Computed values

| Compound | Space group | System | Functional | Remark | ¹³⁹La isotropic hyperfine coupling constant [MHz] | Anisotropic HF constant b of ¹³⁹La (defined by A∥ = a + 2b) [MHz] |
|---|---|---|---|---|---|---|
| hexagonal La2O3 | P-3m1 | interstitial O, charge -1, spin 1/2, about C2h symmetry, nucleus: La with 7 O at 2.35 to 2.72 Å, 4.82 Å from the atom with the most spin, mean of 2 alike | DD-PBE0 on HSE06 geometries | this charge is never the stable one; the isotropic part lacks core polarization | 38.7 | 7.10 |